DFT results

r2SCAN+U run on Ni2PtO4 (Cmmm) finished: largest altermagnetic band splitting = 0.78 eV, mean altermagnetic band splitting = 0.082 eV, energy gain of the most stable altermagnetic configuration over the lowest non-altermagnetic one = 1.1 meV per magnetic atom
DFT (r2SCAN) run on Y3AlN4 (Pca21) finished: total magnetic moment per atom = 0.00 μB per atom
r2SCAN+rVV10 run on Sc2GeSe4 (Fd-3m) finished: average volume per atom = 25.4 A^3/atom
r2SCAN+rVV10 run on Ta3Bi (P4/mmm) finished: formation energy from the elements = 0.02 eV/atom
r2SCAN+rVV10 run on Sn3O2 (C2) finished: formation energy from the elements = -1.10 eV/atom
DFT (r2SCAN) run on Ta3O (R-3c), (11-23) surface finished: WF = 4.29 eV
hybrid DFT (HSE06) run on TlH3Br4 (R-3c) finished: calculated Eg^dir = 4.64 eV
DFT (r2SCAN) run on Cu5Si2S (P42/m) finished: formation energy from the elements = 0.05 eV/atom
r2SCAN+rVV10 run on Mo2SiO7 (C2) finished: average volume per atom = 11.4 A^3/atom
hybrid DFT (HSE06) run on Cs2Te (Fm-3m) finished: calculated Eg = 2.63 eV [observed: Cs2Te (Pnma): band gap = 3.2 eV (p-type)]
DFT (r2SCAN) run on Ti6MnGe (Pm-3) finished: total magnetic moment per atom = 0.00 μB per atom
DFT (r2SCAN) run on CuO (Cccm) finished: formation energy from the elements = -0.67 eV/atom [observed: CuO (monoclinic, C2/c): formation enthalpy = -156 kJ/mol, or -0.808 eV/atom]
DFT (r2SCAN) run on WAlCN (P63mc) finished: formation energy from the elements = -0.55 eV/atom
DFT (r2SCAN) run on CuAu-type NiPt(201) finished: WF = 4.78 eV
DFT (r2SCAN) run on KLiGe2 (I-42d) finished: ρ = 2.83 g/cm^3, cohesive energy (E_coh) = 2.80 eV/atom
r2SCAN+rVV10 run on CaAgSb (Pnma) finished: calculated Eg = 0.13 eV
hybrid DFT (HSE06) run on BiOsO4 (Cmcm) finished: largest local moment = 1.09 Bohr magnetons, magnetisation μ0M = 0.00 T
diffusion Monte Carlo on cohesion (with LDA's fixed nodes) run on rock-salt SrO (Fm-3m) finished: diffusion Monte Carlo cohesive energy = 5.16 eV/atom [observed: cohesive energy = 5.2008 eV per atom (cubic, 0 K)]
r2SCAN+rVV10 run on Ga2Se2S (Cc) finished: formation energy from the elements = -0.73 eV/atom
r2SCAN+rVV10 run on Y2Cr2S5 (Pnma) finished: ρ = 4.15 g/cm^3, energy relative to competing phases = 49 meV atom⁻¹, cohesive energy (E_coh) = 5.21 eV/atom, density of states at the Fermi energy = 0.16 per eV per atom
DFT (r2SCAN) run on ScVO4 (P21212) finished: total magnetic moment per atom = 0.00 μB per atom
PBE0 run on RbLiCl2 (C2/c) (remark: the crystal is unstable) finished: width of the electrochemical stability window vs. Li = 3.86 V
PBEsol+DMFT at 600 K with a fixed double counting, paramagnetic run on Lu2Co15Ru2 (R-3m), double counting: fixed, kelvin: 600 finished: DMFT gap in the paramagnetic phase = 0.0 eV, m*/m_DFT from DMFT = 2.00, DMFT electronic specific heat coefficient per formula unit = 231.5 mJ/(mol K²), largest persistent on-site moment along one axis in the paramagnetic DMFT solution = 0.70 Bohr magnetons, maximum DMFT instantaneous local moment √⟨m_z²⟩ = 1.60 Bohr magnetons
DFT (r2SCAN) run on Y5C3P (Cmcm) finished: ρ = 4.89 g/cm^3, energy relative to competing phases = 12 meV atom⁻¹, cohesive energy (E_coh) = 5.95 eV/atom, density of states at the Fermi energy = 0.23 per eV per atom